GGA-PBE run on Zr6MnTe2 (zirconium manganese telluride) (space group P-62m, hexagonal) finished: unit-cell parameter a = 7.820 Å, length of lattice vector c = 3.637 Å, density = 7.392 g cm⁻³, mean nearest-neighbour distance = 2.827 Å, avg. distance from Mn to its 6 NNs = 2.616 Å
GGA-PBEsol run on GeSi3 (space group Cmcm, orthorhombic), Co dopant on a Si site (next to 1 Ge and 3 Si), on 1 of 24 sublattice sites finished: unit-cell parameter a = 7.708 Å, b lattice parameter = 10.86 Å, length of lattice vector c = 3.892 Å, doped-site bond distance d_avg, averaged over the 4 nearest neighbours = 2.216 Å, per-atom volume change ΔV/V0 = -1.355 %